Computed values

CoGa₂Cl₈ [C2/c, no. 15] was studied in r2SCAN+U+rVV10, where its DOS-weighted average of E − E_VBM over occupied Cl 3p states equals -1.66 eV. Within r²SCAN, TaMoB₂ [Amm2, no. 38] (remark: metallic, and in good metals electrons carry most of the heat) is found to have a Wiedemann–Franz electronic thermal conductivity at 300 K of 49 W m-1 K-1, a Pugh's ratio B/G of 1.49, a longitudinal sound velocity of 7.17 km s⁻¹, a sound velocity v_T (shear mode) of 4.27 km s⁻¹, a mean sound speed of 4.72 km s⁻¹, a Debye temperature θ_D of 637 K and a minimum lattice thermal conductivity of 1.8 W m-1 K-1. Within r²SCAN, CaYZn₂ [P4/mmm, no. 123] is found to have an average atomic basin volume of calcium from Bader analysis of 14.6 Å3, an average atomic basin volume of yttrium from Bader analysis of 18.4 Å3 and an average atomic basin volume of zinc from Bader analysis of 30.0 Å3. Sr2Cu3 [Cmcm] was studied in r²SCAN, where its L* (CIELAB colour) equals 80, its a* (CIELAB colour) equals -2, its b* value equals 7 and its C* (CIELAB color) equals 8.